Simulation summary

Q: What does DFT (PBEsol) give for Al3CoTi4 (Cm) (+0.5% biaxial strain in the (001) plane)?
A: The mean atomic volume is 15.2 Å^3/atom.

Task: estimate the DFT (r2SCAN) result for Zn10PdNi (Imm2).
Answer: mean atomic volume 13.5 Å^3/atom